Computed values

At the PBEsol on HSE06 geometries level, Cl on O's site next to a vacancy of O in monoclinic ZrO2 (P21/c) (charge 0, spin 1/2, on the O site with 3 Zr at a mean 2.09 Å and the O site with 3 Zr at a mean 2.09 Å, about C1 symmetry, nucleus: Zr with 6 O at 2.03 to 2.32 Å and 1 Cl at 2.47 Å, 4.59 Å from the atom with the most spin) (remark: hardly checked against measurements for such a metal; the orbital term is left out, and may be large; the isotropic part lacks core polarization) shows a Zr-91 spin-dipolar hyperfine constant A_dip (A∥ = A_iso + 2A_dip) of -0.77 MHz.